First-principles data

Compound  Symmetry  Functional  Volume [Å³/atom]
YScRuPd  F-43m  r2SCAN  18.6
monoclinic Rh4Ge3Sb  Pm, No. 6  r2SCAN  16.1